Task: estimate the TASK result for orthorhombic BAlPSb (Fmm2, No. 42).
Answer: calculated band gap Eg 0.23 eV

Task: estimate the PBEsol0+SOC result for orthorhombic C2H6Cl5SeTa (Cmc21, No. 36).
Answer: calculated band gap Eg 3.90 eV

Task: estimate the PBEsol+D3(BJ) result for rhombohedral LiHgSeH (R-3m, No. 166).
Answer: calculated band gap Eg 0.73 eV

Q: What does vdW-DF-C09 give for monoclinic CoCr2Se4 (C2/m, No. 12) (+1.5% biaxial strain in the (001) plane)?
A: The calculated band gap Eg is 0.00 eV.